Simulation summary

At the r²SCAN level, BaMg₂In₂ (I4/mmm) shows a net magnetization of 0.00 Bohr magnetons per atom. At the r²SCAN level, SrBe₃O₄ (R3) shows a clamped-ion dielectric permittivity ε(∞) of 3.00, a wavenumber of the softest optical phonon of 159 cm-1, a highest optical phonon frequency for q → 0 including the nonanalytic term of 1120 cm-1 and a dielectric factor 1/ε∞ − 1/ε0 in the Fröhlich coupling of 0.213.